HSE06 run on Sn2P2S6 (Pc) finished: calculated band gap = 2.6 eV
VASP (PBEsol) run on Si:B (N_B = 10^20.7 cm⁻³, T_growth = 1200 °C) finished: log10 of the free hole concentration p in cm⁻³ = 20.70, acceptor ionisation energy = 0.0263 eV, dopant supersaturation = 0.235 eV
vdW-DF3-opt2 run on actinium bismuth iodide (Ac₂BiI₂) (R-3m, rhombohedral) finished: ionisation energy of a free-standing layer = 3.79 eV, vacuum level difference across the freestanding monolayer = 0.00 eV, calculated bandgap difference ΔE_g (isolated layer minus bulk crystal) = 0.00 eV, areal magnetization of an isolated monolayer = 0 μB per nm²
Our DFT code (r2SCAN) run on ZnTe, doped with 10^20.7 cm⁻³ Cu and 10^20.5 cm⁻³ In, grown at 1000 °C with anion share 1 finished: log10 of the free hole concentration p in cm⁻³ = 20.29, log10 of the compensating charge density in e/cm³ = 20.04, log₁₀ of the solute saturation concentration in cm⁻³ = 20.88, dopant supersaturation = -0.164 eV
HSE06 run on Y₂CaCF₄ (R-3m, rhombohedral) finished: calculated band gap = 2.2 eV
VASP (PBE, rigid bands) run on CN|Ge4|Br at −0.5% strain with 20×10¹² electrons per cm² finished: Stark shift of E_g = -39 meV
PBEsol run on NdVO4 (I41/amd) finished: formation enthalpy = -3.0 eV/atom
r²SCAN run on actinium rhodium silicide (AcRhSi₃) (I4mm, tetragonal) finished: net magnetic moment μ = 0.0 μ_B/atom